Computed values

When Pb₂SnClF₅ (Cm, no. 8) is calculated with r2SCAN+rVV10, the lowest optical vibration at Γ is 29 cm⁻¹, the highest vibration at Γ, with the longitudinal shift is 415 cm⁻¹ and the least principal static permittivity is 18.64.

When CsTlRe2O8 (R-3) is calculated with r2SCAN+rVV10, the lowest optical vibration at Γ is 3 cm⁻¹ and the highest vibration at Γ, with the longitudinal shift is 992 cm⁻¹.